First-principles data

1. monoclinic Ga3BN2Sb2 (space group Pm): BEEF-vdW density of states within about 0.2 eV of the Fermi energy 0.243 states/eV per atom
2. cubic intermetallic Cu3IrIn8 (space group Pm-3m), at 4.5 GPa: HISS average volume per atom 20 Å³ per atom
3. fcc Ir (space group Fm-3m), -1.5% biaxial strain in the (110) plane: HSE06 density of states within about 0.2 eV of the Fermi energy 0.647 states/eV per atom, average Fermi velocity 10.49 10⁵ m/s
4. Ga3Al3As2Sb4 (space group P3m1): optPBE-vdW average volume per atom 28 Å³ per atom
5. MgCdZnSnS4 (space group I-4): PET-OMat-S (machine-learned potential) average volume per atom 26 Å³ per atom
6. trigonal intermetallic Rh2Pt7 (space group P-31m): MS-PBEl (remark: doubtful: it includes the strain energy of another functional's geometry) formation energy per atom 0.0 eV per atom
7. triclinic ordered HfPtS3Te0.5Se0.5 (space group P1): LDA calculated electronic band gap 0.2 eV
8. monoclinic magnesium gallium hafnium nitride (MgGa2HfN4) (space group P2/m): r2SCAN average volume per atom 10 Å³ per atom
9. Fe3NiSi4 (space group R3), at 2.5 GPa: GAM average volume per atom 10 Å³ per atom
10. CS2 (space group Cmce): LDA (remark: doubtful: it relaxed to a cell whose proportions differ from the given one's by over 8%) calculated electronic band gap 2.3 eV
11. ThCuPO (space group P4/nmm), +1% biaxial strain in the (110) plane: r2SCAN average volume per atom 16 Å³ per atom
12. triclinic BaAg2SiTeS2Se (space group P1): PBEsol reciprocal of the direction-averaged inverse hole effective mass 0.335 m_e
13. tetragonal intermetallic Al2RuCu2 (space group I4/mmm): vdW-DF density of states within about 0.2 eV of the Fermi energy 0.274 states/eV per atom
14. Ge5S3Te2 (space group Immm): HSE06 calculated electronic band gap 0.2 eV
15. triclinic Li2CdSiTe4 (space group P1): PBEsol reciprocal of the direction-averaged inverse hole effective mass 0.455 m_e
16. In4GeP2Te (space group I-42m): LAK reciprocal of the direction-averaged inverse hole effective mass 0.139 m_e
17. trigonal potassium molybdenum osmium oxide (KMoOsO6) (space group P312): HSE06 largest local magnetic moment (spin contribution) 2.159 Bohr magnetons
18. tetragonal CuAl3As2S2 (space group P-4m2): DD-RSH-CAM calculated minimum direct energy gap 2.570 eV
19. tetragonal TaVSi2As2 (space group P4mm): PET-OMAD-S (machine-learned potential) (remark: without LO-TO splitting) ω_max(Γ) 449 1/cm
20. orthorhombic Pb3ZrTiRuO9 (space group Amm2): r2SCAN+rVV10 net magnetic moment μ 0.1 μ_B/atom
21. RbAsH6 (space group Pmmm), at 2.5 GPa: r2SCAN+D3(BJ) mass density 2.873 g cm⁻³, mean nearest-neighbour distance 1.452 Å, As-site bond length averaged over the 8 nearest neighbours 2.290 Å
22. tetragonal MnGe4S5 (space group I4), no spin: optB88-vdW calculated electronic band gap 0.0 eV
23. trigonal ordered AgGaSe1.75Te0.25 (space group P3m1): r2SCAN+D3(BJ) density of states within about 0.4 eV of the Fermi energy 0.429 states/eV per atom
24. tetragonal HfNiSiAs (space group P4/nmm): PBEsol average volume per atom 15 Å³ per atom
25. TaTi2C2 (space group P63/mmc): PBEsol density of states within about 0.2 eV of the Fermi energy 0.631 states/eV per atom
26. trigonal vanadium iridium nickel silicide (V2IrNi2Si4) (space group P3m1), -2% uniaxial strain along [0001]: SevenNet-l3i5 (machine-learned potential) average volume per atom 14 Å³ per atom
27. orthorhombic intermetallic Fe4Co2PtNi3 (space group Amm2), at 6 GPa: r2SCAN net magnetic moment μ 1.7 μ_B/atom
28. tetragonal intermetallic FePt4Ni4 (space group I4/mmm), -1.6% uniaxial strain along [100]: MACE-MPA-0 (machine-learned potential) elastic strain energy 2.630 meV per atom, uniaxial tensile stress (negative in compression) -4.090 GPa
29. Pt7Si (space group Fm-3m): PBEsol average volume per atom 15 Å³ per atom
30. triclinic C6H12N2PdS4 (space group P-1), -2% biaxial strain in the (100) plane: r2SCAN+D3(BJ) average volume per atom 11 Å³ per atom
31. Mo4Ir2PtAg (space group Pmm2): optB88-vdW (remark: doubtful: it includes the strain energy of another functional's geometry) formation energy per atom -0.1 eV per atom
32. monoclinic Ti6C3S2 (space group C2/m), +1% biaxial strain in the (100) plane: MACE-MPA-0 (machine-learned potential) elastic strain energy 2.056 meV per atom, direction-averaged in-plane stress σ_ip (positive for tension) 2.489 GPa